According to r2SCAN, Ti15FeC16 (space group Im-3m, No. 229) (remark: the magnetic order is undecided) has a total magnetic moment per atom of 0.08 Bohr magnetons per atom.

At the r²SCAN+rVV10 level, Na3AcBi2Se6 (space group C2/m, No. 12) shows a total magnetic moment per atom of 0.00 Bohr magnetons per atom.

According to r2SCAN, Ba4CoS5 (space group P4/mmm, No. 123) has a total magnetic moment per atom of 0.00 Bohr magnetons per atom.

At the r2SCAN level, calcium sulfide (space group P63/mmc, No. 194) shows a total magnetic moment per atom of 0.00 Bohr magnetons per atom.

According to r²SCAN+U, SrFeP2O7 (space group P21/c, No. 14) has a total magnetic moment per atom of 0.00 Bohr magnetons per atom.

At the r²SCAN+rVV10 level, ZrAu2AsP (space group P4/nmm, No. 129) shows a total magnetic moment per atom of 0.00 Bohr magnetons per atom.

At the r2SCAN level, Hf2Ti3Co8Sn3 (space group Pm-3m, No. 221) shows a total magnetic moment per atom of 0.50 Bohr magnetons per atom.

According to r²SCAN+rVV10, FeSc2RuTe6 (space group R-3) has a total magnetic moment per atom of 0.00 Bohr magnetons per atom.

According to r2SCAN, GdY3RuI5 (space group P1, No. 1) has a total magnetic moment per atom of 0.00 Bohr magnetons per atom.

According to r²SCAN+rVV10, Sn2WO4 (space group Pbam, No. 55) has a total magnetic moment per atom of 0.00 Bohr magnetons per atom.

At the r²SCAN+rVV10 level, SiTeSe (space group P-1, No. 2) shows a total magnetic moment per atom of 0.00 Bohr magnetons per atom.

According to r2SCAN, BaZnSnSe4 (space group I-4, No. 82) has a total magnetic moment per atom of 0.00 Bohr magnetons per atom.

At the PBEsol level, indium vanadate-V shows a total magnetic moment per atom of 0.00 Bohr magnetons per atom.

At the r²SCAN+U+rVV10 level, Cu4PtO5 (space group P42/m, No. 84) shows a total magnetic moment per atom of 0.00 Bohr magnetons per atom.

At the optB86b-vdW level, AsTeSe (space group P1, No. 1) shows a total magnetic moment per atom of 0.00 Bohr magnetons per atom.

According to r2SCAN, Cu6Sn (space group P312, No. 149) has a total magnetic moment per atom of 0.00 Bohr magnetons per atom.

At the r²SCAN+rVV10 level, tainiolite (KLiMg2Si4O10F2) shows a total magnetic moment per atom of 0.00 Bohr magnetons per atom.

At the r2SCAN level, TaV2In (space group Cmcm, No. 63) shows a total magnetic moment per atom of 0.00 Bohr magnetons per atom.

According to r²SCAN+rVV10, Ti2CO2 (space group Pnnm) has a total magnetic moment per atom of 0.00 Bohr magnetons per atom.

At the r²SCAN+U+rVV10 level, CuRh2O6 (space group Pnnm, No. 58) shows a total magnetic moment per atom of 0.00 Bohr magnetons per atom.

At the r²SCAN+rVV10 level, Cd3SnP2S2 (space group P3m1, No. 156) shows a total magnetic moment per atom of 0.00 Bohr magnetons per atom.

At the r2SCAN level, Cu3InO3 (space group C2/c, No. 15) shows a total magnetic moment per atom of 0.00 Bohr magnetons per atom.

According to r2SCAN, ZnHfO3 (space group P21, No. 4) has a total magnetic moment per atom of 0.00 Bohr magnetons per atom.

At the r2SCAN level, Hf5Mo2Co8Al5 (space group I4/mmm, No. 139) (remark: the magnetic order is undecided) shows a total magnetic moment per atom of 0.00 Bohr magnetons per atom.

According to r2SCAN, NbAuSn2 (space group P3121, No. 152) has a total magnetic moment per atom of 0.00 Bohr magnetons per atom.

According to r2SCAN, CrNb8VO7 (space group P4/mmm, No. 123) (remark: the magnetic order is undecided) has a total magnetic moment per atom of 0.08 Bohr magnetons per atom.

At the r2SCAN level, Pd3InSi4 (space group P21/m) shows a total magnetic moment per atom of 0.00 Bohr magnetons per atom.

At the r²SCAN+rVV10 level, CsZr3F13 (space group P63mc) shows a total magnetic moment per atom of 0.00 Bohr magnetons per atom.

At the r²SCAN+rVV10 level, As2Po2Te (space group R-3m, No. 166) shows a total magnetic moment per atom of 0.00 Bohr magnetons per atom.

According to r²SCAN+rVV10, VAu5BeSb3 (space group Pmm2, No. 25) has a total magnetic moment per atom of 0.00 Bohr magnetons per atom.

At the r²SCAN+U+rVV10 level, WSeF2 (space group C2/c) shows a total magnetic moment per atom of 0.00 Bohr magnetons per atom.

At the r2SCAN level, Ca2(BO3)F (space group Pnma, No. 62) shows a total magnetic moment per atom of 0.00 Bohr magnetons per atom.